Task: estimate the MACE-MPA-0 (machine-learned potential) result for a substitutional aluminum impurity in face-centered cubic gold (1 out of 27).
Answer: substitution energy -0.86 eV

Task: estimate the DFT (PBE) result for Ca$_3$Pb$_{12}$Sr in Im$\bar{3}$m (remark: doubtful).
Answer: density of states within about 0.4 eV of the Fermi level 0.508 states/eV per atom

Q: What does PBE+D3(BJ) give for S$_3$SeW$_2$ in P$\bar{3}$m1?
A: The lattice constant a is 3.184 Å and the lattice constant c is 24.62 Å.

Q: What does rSCAN give for the (100) surface of In2Ga3As5 in Imm2 (8.4 Å film)?
A: The electron affinity is 4.00 eV.

Task: estimate the PW91 result for tetragonal germanium oxide.
Answer: calculated band gap 1.17 eV
As measured, it has a band gap of 4.68 eV (rutile).

Task: estimate the DFT (PBE) result for neutral antisite sulfur on the tungsten sublattice in a sheet of SSeW (36-site supercell) (remark: doubtful).
Answer: ionization potential 5.06 eV

Q: What does r2SCAN meta-GGA give for the (11-20) surface of ScTlS2 in P63/mmc (7.5 Å film)?
A: The mean distance to the nearest neighbour is 2.611 Å, the distance between the film's outermost nuclei is 6.411 Å and the shortest distance between two atoms is 2.418 Å.

Q: What does DFT (PBEsol) give for the (11-20) surface of InGa2As2Sb in P3m1 (4.2 Å film)?
A: The calculated band gap is 1.32 eV.

Q: What does DFT-LDA give for the (11$\bar{2}$0) surface plane of NaPSn in P6$_3$mc (5.8 Å thick film)?
A: The ionization potential is 4.38 eV.

Task: estimate the DFT (PBE) result for Al$_3$AsP$_2$ in P1.
Answer: lattice constant a 3.947 Å, lattice constant b 6.832 Å and lattice constant c 10.43 Å

Q: What does MACE-MPA-0+D3(BJ) (machine-learned potential) give for a sheet of claudetite (As2O3) in P21/c (1 layer)?
A: The cleavage energy is 0.43 J/m2.

Q: What does optB88-vdW give for the (100) surface of ZrTiSi2 in Pmn21 (3.7 Å film)?
A: The work function is 4.23 eV.

Task: estimate the DFT-LDA result for the (110) surface of InAl3 in Pmmm (9.6 Å film).
Answer: calculated band gap 0.00 eV

Q: What does SevenNet-0 (machine-learned potential) give for the (10$\bar{1}$1) surface plane of Au$_2$Ni$_3$ in R$\bar{3}$m (4.7 Å thick film)?
A: The surface energy is 1.16 J/m2.

Task: estimate the DFT-LDA result for the (010) surface plane of niobia in Pmmn (12.9 Å thick film).
Answer: ionization potential 6.02 eV
In the lab, Nb2O5 (phase not stated) shows an ionisation energy of 7.79 eV.

Q: What does r2SCAN+D4 give for a freestanding sheet of brucite H$_2$MgO$_2$ in P$\bar{3}$m1 (2L)?
A: The calculated band gap is 4.16 eV.